First-principles data

Task: estimate the r2SCAN result for the (2-1-13) surface of TaNbN3 (R-3).
Answer: work function Φ 3.73 eV

Q: What does Meep, on r²SCAN+rVV10 give for BiInS2 (I-42d)?
A: The extinction ratio of the wire grid at 193 nm is 23.4 dB and the 193 nm transmittance as a wire-grid polarizer is 28 %.

Q: What does r2SCAN give for ScGa₃S₆ (P-31c)?
A: The bulk modulus K is 18 GPa.

Q: What does r2SCAN give for the Mg₂Sc₃AlS₈ (01-12) surface (R-3m)?
A: The surface formation energy is 0.61 J m-2.

Task: estimate the r²SCAN+rVV10 result for rock salt indium monoselenide.
Answer: width of the transparency window above the lowest plasmon 0.44 eV, energy width of the hyperbolic regime 0.00 eV, chroma C* 33, perceptual lightness L* 47, redness (a*) 3 and b* -33

Q: What does r2SCAN give for Rh₆Sn₅Bi (P-6)?
A: The net magnetization is 0.00 μB per atom.

Task: estimate the HSE06 result for RbZnAuTe₂ (Pbcm).
Answer: theoretical E_gap 2.27 eV

Q: What does r²SCAN+rVV10 give for Cu₈H (P-3m1)?
A: The net magnetization is 0.00 μB per atom.

Task: estimate the Meep, on r²SCAN+rVV10 with the gap of HSE06 result for half-Heusler ScPtSb (gap: HSE06, wavelength: 230, period: 100, width: 30, height: 150).
Answer: extinction ratio of the wire grid at 230 nm 38.1 dB and 230 nm transmittance as a wire-grid polarizer 38 %

Task: estimate the r²SCAN+U result for BeCo2O4 (Fd-3m).
Answer: cell volume per atom 8.1 Å^3/atom

Task: estimate the strained cells' levels (r²SCAN, without spin-orbit coupling) result for AgAuAs₂Te₂ (P2₁/c) (temperature: 600, bands: hse06, carriers: holes, doping: 19).
Answer: hole deformation potential 2.2 eV

Q: What does LDA give for lanthanum tristannide (LaSn₃) (Cmcm)?
A: The mass per unit volume is 7.46 g/cm^3, the E_compound − E_competing phases is 57 meV/atom and the D(EF) is 0.37 per eV per atom.

Q: What does r²SCAN+rVV10 give for bismuth oxide (Bi₂O₃) (Iba2)?
A: The net magnetization is 0.00 μB per atom.

Task: estimate the r²SCAN's bands fitted to HSE06's (with spin-orbit coupling) result for marcasite-type ruthenium ditelluride (Pnnm) (temperature: 600, bands: hse06, carriers: electrons, doping: 19).
Answer: E_CBM − E_VBM of the bands used (HSE06+SOC) 0.97 eV

Q: What does HSE06 with independent particles give for copper scandium oxide (CuScO₂) (P2/c) (wavelength: 193)?
A: The optical absorption coefficient at 193 nm (HSE06 bands) is 58.43 per μm, the ε∞ (HSE06-IPA) is 4.35 and the HSE06 Abbe number is 18.4.

Q: What does derived from AMSET without the carriers' screening of phonons (r²SCAN's bands fitted to HSE06's, with spin-orbit coupling), and from the phonons' Boltzmann equation (r²SCAN) give for Cu₃Au₃Nb₂Se₈ (R3m) (temperature: 600, bands: hse06, carriers: holes, doping: 19)?
A: The maximum p-type thermoelectric figure of merit at 600 K (κL scaled from 300 K) is 2.77.